{"formula": "a-InGaZnO (In:Ga:Zn = 2:1:2)", "case": "O atom (bonded to 1 In, 1 Ga and 2 Zn; 2.85 Å from the defect) at an O vacancy with one H 3.5 Å away (charge -1; as H on metal; the missing O was bonded to 2 In and 1 Zn; the metals nearest to the vacant site are In at 1.6 Å, Zn at 1.7 Å, Zn at 1.8 Å, In at 3.6 Å and Zn at 4.0 Å)", "xc": "r2SCAN", "remark": "not checked against measurements; a learned potential made the glass; metals trap two of the electrons, and in HSE06 such forms are almost never as stable as charge +1; without the cell's charged background, about 0.2 eV higher per unit of positive charge; with the core hole its sign may differ", "ΔE_B(O 1s, initial state) with respect to the pristine-film O average [eV]": 0.31, "initial-state ΔBE(O 1s) vs. the same atom without the defect [eV]": -0.10}
{"formula": "bilayer of BiTeBr (Te-Bi-Br from the bottom) in AbC BcA stacking", "case": "sites lettered from the bottom, anions in capitals", "xc": "LDA", "remark": "not checked against measurements", "valence band edge E_v relative to the vacuum above the top surface [eV]": -6.550, "vacuum-aligned CBM (top-side vacuum reference) [eV]": -5.518}